First-principles data

wurtzite GaN (P63mc, #186), nitrogen self-interstitial, charge +2, spin 1/2, about C1 symmetry, nucleus: Ga with 4 N at 1.87 to 2.12 Å, 2.12 Å from the atom with the most spin
functional: DD-PBE0 on HSE06 geometries
⁶⁹Ga quadrupolar coupling constant C_Q: 89.4 MHz
integrated spin magnetization in the atom's Voronoi volume: 0.002 electrons

InGaZnO4 (P2/m, #10), gold at the gallium position, Ga and Zn ordered in rows, charge +1, spin 1/2, about Cs symmetry, nucleus: Ga with 5 O at 1.89 to 2.10 Å, 2.1 Å from the atom with the most spin
functional: HSE06
⁶⁹Ga quadrupolar coupling constant C_Q: 19.6 MHz
asymmetry parameter η: 0.08
integrated spin magnetization in the atom's Voronoi volume: -0.005 electrons
PAW-sphere s spin population of the atom: -0.002 electrons
atomic p spin population ρ_p (PAW sphere): -0.004 electrons

beta-Ga2O3, sodium at the gallium position, charge -1, spin 1/2, on the Ga site with 6 O at a mean 2.00 Å, about C1 symmetry, nucleus: Ga with 4 O at 1.81 to 1.90 Å, 1.9 Å from the atom with the most spin
functional: HSE06
⁶⁹Ga quadrupolar coupling constant C_Q: 26.4 MHz
asymmetry parameter η: 0.43
integrated spin magnetization in the atom's Voronoi volume: -0.005 electrons
PAW-sphere s spin population of the atom: -0.005 electrons
atomic p spin population ρ_p (PAW sphere): -0.010 electrons
d contribution to the site's PAW-sphere spin magnetisation: 0.006 electrons